Crystal  Space group  Case  Theory  Remark  Result
MnBi(11-20) slab  P63/mmc  8.3 Å thick layer  DFT-LDA  -  surface formation energy 1.04 J m-2
Ga6P3Sb2As  P1  neutral phosphorus antisite on the gallium site (PGa) (site 2 of 3), 48-atom simulation cell, with respect to the elemental phases  r²SCAN+D3(BJ)  doubtful: it includes the strain energy of another functional's geometry  E_form 2.34 eV
GaAlN2(11-20) slab  P3m1  7.9 Å thick layer  SevenNet-l3i5 (machine-learned potential)  -  surface formation energy 1.90 J m-2
Hf4Al2CN  P-3m1  neutral carbon antisite on the nitrogen site (CN), 32-atom simulation cell, with respect to the elemental phases  DFT-LDA  doubtful: it includes the strain energy of another functional's geometry  E_form 2.32 eV
LaCuOSe  P4/nmm  neutral Cu interstitial, 32-atom cell, from the pure elements  DFT (PBE)  -  E_form 2.62 eV
hexagonal close-packed Re  -  -  DFT-LDA  -  DOS within ~0.4 eV of E_F 0.836 states/eV per atom
MnZnBr4  P2/m  -  hybrid DFT (HSE06)  -  computed VBM–CBM gap 3.67 eV
TiSn2SSe5  P3m1  neutral titanium vacancy (VTi), 36-site supercell  PBE+D3(BJ)  doubtful: the moment doesn't fit the electron count, so bands are partly filled on this k-mesh  computed highest occupied to lowest unoccupied eigenvalue gap 0.000 eV
RuWO5  Amm2  -  DFT-LDA  -  DOS within ~0.2 eV of E_F 0.246 states/eV per atom
L10 NiPt  P4/mmm  (110) surface, 7.7 Å film  DFT-LDA  -  magnetization M 0.50 Bohr magnetons per atom
MgIn2  -  slab cut parallel to the (010) plane, thickness ≈ 9 Å, indexed as {001} in the underlying tetragonal cell, Cd substituted for the outermost In  DFT (PBEsol)  -  mean nearest-neighbor separation 3.097 Å; thickness d from the bottommost to the topmost atom 6.399 Å; distance from a substituent to the closest unsubstituted atom of the slab 3.076 Å
GeSi2O6  C2  -  HSE06@PBE  -  computed max. energy gap near E_F 6.482 eV; computed highest occupied to lowest unoccupied eigenvalue gap 6.482 eV